First-principles data

We ran r²SCAN on an interstitial silver atom (Ag(i)) in BN in F-43m (remark: this charge state isn't settled) and found that its Ag–N nearest-neighbour bond length for charge +3 is 1.87 Å.